Calculated properties

Compound  Symmetry  System  Theory  Remark  Result
tetragonal K2 Rb1 S4 W1  I-42m, tetragonal  -  r2SCAN  -  formation energy -1.14 eV/atom
tetragonal Nb1 O4 W1  P-42_1m, tetragonal  -  PBEsol  -  volume 11.4 Å³/atom
rhombohedral ordered In0.6Al0.4As0.2Sb0.8  R3m, rhombohedral  on the lattice of In3Ga2AsSb4  r2SCAN  -  lowest optical phonon at the zone centre (negative if imaginary) 29.33 cm⁻¹
monoclinic Bi1 Cs2 Li2 Rb2 Sb1  Pm, monoclinic  -  PBEsol  -  formation energy -0.45 eV/atom
monoclinic As3 Ba4 O14 Sb1  C2/m, monoclinic  -  r2SCAN  -  volume 13.5 Å³/atom
orthorhombic Cu1 O4 Sn3  Pmm2, orthorhombic  -  r2SCAN+rVV10  -  density 5.978 g/cm³; mean distance to the nearest neighbour 2.051 Å; lattice constant a 3.885 Å; lattice constant b 7.345 Å; lattice constant c 4.709 Å; mean distance from the Cu site to its 4 nearest neighbours 1.936 Å
chalcopyrite AgGaSe2  -  +2.4% uniaxial strain along [110]  HSE06  -  lowest optical phonon at the zone centre (negative if imaginary) 30.11 cm⁻¹
monoclinic Ge1 H3 K1  P2_1/m, monoclinic  -  PET-MAD-S 1.6 (machine-learned potential)  -  volume 17.4 Å³/atom
SrMg2Zr2O7  Imm2  -  MACE-MPA-0 (machine-learned potential)  -  formation energy -3.16 eV/atom
PbZn3Se3Te  Pmm2  -  LDA  without LO-TO splitting  highest zone-center phonon frequency 221 cm-1
tetragonal Gd1 Mn3 Ti2  P4/mmm, tetragonal  -  r2SCAN  not the ground state; doubtful  net magnetic moment 2.46 μB/atom
tetragonal In2 Pb1 Rb2 Sn1  P4mm, tetragonal  +3.6% shear strain between [001] and [110]  PBEsol  doubtful  density of states within about 0.2 eV of the Fermi level 0.194 states/eV per atom
rhombohedral Ag2 Ca1 Cl6 Ge1  R3, rhombohedral  -  PBEsol  -  bulk modulus 41 GPa
orthorhombic Ge2 Ir1 Ni1  Pmc2_1, orthorhombic  -  r2SCAN  -  volume 14.5 Å³/atom
tetragonal Ru1 W4  I4/mmm, tetragonal  -  PBEsol  -  formation energy 0.17 eV/atom
orthorhombic Ca2 O4 Pd1  Cmmm, orthorhombic  -  LDA  -  volume 13.6 Å³/atom
rhombohedral Al1 C1 V2  R-3m, rhombohedral  on the lattice of V2CSn  r2SCAN+SOC  -  density of states within about 0.2 eV of the Fermi level 0.873 states/eV per atom; mean Fermi velocity 2.697 10⁵ m/s
trigonal Re2 S5 Te1 W1  P3m1, trigonal  -  r2SCAN+D3(BJ)  -  formation energy -0.50 eV/atom
cubic Al1 Be4 Ir1  F-43m, cubic  -  PBEsol  -  formation energy -0.58 eV/atom
Na8Se3S  Pm-3m  -  PBEsol  -  formation energy -1.04 eV/atom
orthorhombic K1 Na2 P1  Immm, orthorhombic  -  r2SCAN  -  lattice constant a 5.073 Å; lattice constant b 5.074 Å; lattice constant c 7.175 Å; density 2.087 g/cm³; mean distance to the nearest neighbour 3.107 Å; mean distance from P to its 8 nearest neighbours 3.107 Å
orthorhombic ordered Ba0.5Sr0.5O2  Cmmm, orthorhombic  -1% biaxial strain in the (100) plane  MACE-MPA-0 (machine-learned potential)  -  energy relative to the unstrained cell 1.736 meV/atom; mean in-plane stress, positive in tension -1.756 GPa
tetragonal Ga2 N4 Sn1 Zn1  I-42m, tetragonal  -  r2SCAN  -  lowest optical phonon at the zone centre (negative if imaginary) 165.3 cm⁻¹; mean lattice thermal conductivity at 300 K 72.68 W/(m K); lattice thermal conductivity across the c axis at 300 K 74.03 W/(m K); lattice thermal conductivity along the c axis at 300 K 69.96 W/(m K); mean lattice thermal conductivity at 300 K with a single isotope of each element 85.03 W/(m K)
cubic Se4 Ta1 Tl3  I-43m, cubic  on the lattice of Tl3TaS4  DD-RSH-CAM  -  calculated smallest direct gap 2.340 eV
rhombohedral ordered Ga0.8Al0.2As0.2Sb0.8  R3m, rhombohedral  -  r2SCAN  -  formation energy -0.26 eV/atom
AuInSn  F-43m  -  PBEsol  -  elastic Debye temperature 152.4 K
monoclinic ordered Hf0.5ZrTi0.5N  Pm, monoclinic  -  PBEsol  -  longitudinal speed of sound in a polycrystal 6.351 km/s; transverse speed of sound in a polycrystal 3.518 km/s; elastic Debye temperature 476.9 K
tetragonal ordered AgIn0.5Ga0.5Se2  I-4, tetragonal  -  WC  -  formation energy -0.39 eV/atom
hexagonal ordered CaCuP0.5As0.5  P-6m2, hexagonal  +1.6% uniaxial strain along [1-100], other dimensions held  MACE-MPA-0 (machine-learned potential)  without LO-TO splitting  highest zone-center phonon frequency 238 cm-1
rhombohedral ordered Hg0.25Mg0.75S0.75Te0.25  R3m, rhombohedral  -  r2SCAN  -  density 4.011 g/cm³; mean distance to the nearest neighbour 2.519 Å; lattice constant a 4.165 Å; lattice constant c 41.11 Å; mean distance from the Mg site to its 4 nearest neighbours 2.521 Å
tetragonal Ag1 Lu2 Pd1  P4/mmm, tetragonal  +1.5% uniaxial strain along [110], other dimensions held  MACE-MPA-0 (machine-learned potential)  -  energy relative to the unstrained cell 1.897 meV/atom; uniaxial stress, positive in tension 1.852 GPa
monoclinic As1 Ru1 Se1  P2_1/c, monoclinic  -  HSE06  -  volume 17.3 Å³/atom